Calculated properties

orthorhombic SnSb2Se3S in Pnma by r2SCAN+rVV10 -> total magnetic moment per atom 0.00 Bohr magnetons per atom
W2SiO6 in P21/c by r2SCAN -> total magnetic moment per atom 0.00 Bohr magnetons per atom
Cr2HfGeSe6 in Fdd2 by r2SCAN -> theoretical VBM–CBM gap 0.40 eV
trigonal NiIn3O6 in P-31m by r2SCAN+U -> total magnetic moment per atom 0.00 Bohr magnetons per atom
Rh4SbTe3 in P1 by r2SCAN -> G-modulus 54 GPa, Young's modulus (Y) 140 GPa
B-Ta2O5 by r2SCAN+rVV10 -> G-modulus 79 GPa, Young's modulus (Y) 199 GPa [experimental value: Ta2O5 (phase not stated): shear modulus 58 GPa (effective C44 of textured sputtered film, surface acoustic waves), Young's modulus 117 GPa (solid (dense) thin film)]
Pd9Pb in P4/mmm by r2SCAN (remark: the magnetic order is undecided) -> largest local moment 0.44 Bohr magnetons, μ_0M 0.14 T, absolute spin polarisation at the Fermi level 51 %, min(E_non-FM) − E_FM 0.0 meV per magnetic atom
monoclinic Mg2CrBi in P2/m by r2SCAN+rVV10 -> E_f -0.10 eV/atom